Simulation summary

With r2SCAN on HSE06 geometries, we obtain for a La-on-Hf substitution in m-hafnia (charge state +2, total spin 3/2, approximate point group C1) (remark: a lower, rearranged state exists) an integrated spin density summed over all Hf sites of -0.11 electrons, an integrated spin density summed over all La sites of 0.04 electrons and an integrated spin density summed over all O sites of 3.07 electrons.

With harmonic transition-state theory on optB88-vdW//rev-vdW-DF2, we obtain for the AlH3F* + TiF3* ⟶ TiHF3* + AlH2F* step at the Al-terminated γ-TiAl (110) slab (remark: the same calculation in rev-vdW-DF2 missed its lab check on barriers; a bond is so stretched that an adsorbate may be little more than its pieces; the barrier may be far too high, as the path may not begin at the reactant's lowest pose; the path may not begin at the reactant's pose) a log10 of the site-normalized forward rate constant in s⁻¹ at unit coverages, 200 °C of 5.6, a log10 of the site-normalized forward rate constant in s⁻¹ at unit coverages, 300 °C of 6.8, a log10 of the site-normalized forward rate constant in s⁻¹ at unit coverages, 400 °C of 7.6 and a common logarithm of the rate constant of the back reaction in s⁻¹ per site, at 300 °C and unit coverages of 5.2.

With optB88-vdW//r2SCAN+rVV10, we obtain for the reaction [C4H9S]* + MoOF4 → F* + [C4H9S]MoOF3* at a full inhibitor layer of butanethiol (bound by BuSH → C4H9S* + ½ H2; 5.6 per nm²), less one molecule per cell, on bare TiN(100) slab (1.78 nm² surface unit cell) (remark: not checked against measurements; in the adsorbed product the ligand only bridges to the surface; the reference layer relaxed to a lower form) an E(adsorbed products) − E(separated reactants) of -1.69 eV.

With r²SCAN, we obtain for Pt on Ga's site in CuAu-I ordered InGaAs2 (P-4m2) (net spin 1 μB at charge 0 and 0 μB at charge -1) (remark: one charge would lose its carrier to a band) a configuration-coordinate difference ΔQ between the q = 0 and q = -1 equilibrium geometries of 3.64 amu^½ Å and a max. atomic displacement, 0/-1 of 0.17 Å.

Calculations on an interstitial Mo in PSG, P/Si = 0.125 (defect charge 0, ensemble average over cells) with r2SCAN+rVV10 on r2SCAN geometries (remark: not checked against measurements; the glass is a bond-switching model; a lower path may be missing; an electronic state is unsure; a saddle is unconfirmed) yield a barrier to diffuse 10 Å from its lowest-energy site of 3.89 eV.

Calculations on the reaction Al* + 3 F* + iPrOH(g) → Al vacancy + AlF2(OiPr)(g) + HF(g) at a top Al atom (originally bonded to 3 O and 3 F) on fluorinated α-Al2O3(0001), with 15.3 F per nm² (1.37 nm² cell) with RPBE//r2SCAN+rVV10 (remark: r2SCAN+rVV10 missed its lab check on which materials etch) yield an energy of the overall reaction per atom removed of 2.98 eV.

With optB88-vdW on rev-vdW-DF2 geometries, we obtain for an ordered monolayer of the thiol C11H24S (R-SH → RS* + ½ H2, R = undecyl) on clean Mo(110) single-crystal surface (remark: this kind of calculation missed its lab check) a coverage Γ of lowest E per molecule (tested at 3.58, 4.09 and 4.77) of 3.58 molecules/nm².

Calculations on the exit-channel complex of the gas-phase PtF6 + CH3 → PtF5 + CH3F abstraction (spin multiplicity 2) with PW6B95-D3(BJ)//ωB97X-D3(BJ) (remark: not checked against measurements; strong spin-orbit coupling is left out) yield a ΔH_298 with respect to the isolated reactants of -386.3 kJ/mol.

Calculations on the loss of one H atom from adsorbed SiH3F to the Ir(111) surface, leaving SiH2F* and H* with r2SCAN+rVV10//rev-vdW-DF2 (remark: the same calculation in rev-vdW-DF2 missed its lab check; it probably has a faster way to split; no saddle, as the path falls straight to the products; a reactant or product has no intact minimum; further bonds break past the saddle) yield a top of the proposed energy profile, with the gas-phase reactant as the zero of energy of -3.07 eV.

Calculations on an O-on-C substitution neighboring a Si monovacancy in 4H-silicon carbide (#186) (hk configuration, C(h) and Si(k) sites, total magnetic moment 1 μ_B for q = +1 and 2 μ_B for q = 0) with HISS (remark: may be a broken-symmetry spin state; this method missed its lab check) yield a trap level Et − Ev (+1/0) of 1.52 eV and a trap depth Ec − Et (+1/0) of 2.16 eV.

Calculations on aqueous [MoCl(OH)5]²⁻ (octahedral, triplet) with ωB97M-V/SMD//B3LYP-D4 with no outer waters yield a WBI of the Mo-Cl bond of 0.44, a lowest Mo–hydroxide bond order (Wiberg) of 0.57 and a max. WBI(Mo–OH) of 0.62.

Calculations on the gas-phase dissociation SiH3(NCO) → SiH2(NCO) + H with B2GP-PLYP-D3(BJ)//ωB97X-D3(BJ) (remark: not checked against measurements) yield a BDE at 0 K of 3.83 eV.